{"formula": "Ba2BiNbO6", "sg": "I4/m", "case": "neutral V_Nb defect, relative to the pure elements, supercell of 40 atoms", "xc": "optB86b-vdW", "remark": "doubtful: it includes the strain energy of another functional's geometry", "E_f [eV]": 11.28}
{"formula": "Ba2Pd4Sn3Bi", "sg": "C222", "xc": "HSE06", "D(E) averaged from about 0.4 eV below to about 0.4 eV above E_F [states/eV per atom]": 0.407}
{"formula": "NaPSe3", "sg": "C2/m", "case": "(010) surface, 15.3 Å film", "xc": "r2SCAN", "surface energy [J m-2]": 0.21}
{"formula": "La3Bi2Se", "sg": "P-3m1", "case": "(10-10) facet, slab thickness = 15.7 Å", "xc": "r2SCAN", "surface energy [J m-2]": 1.24}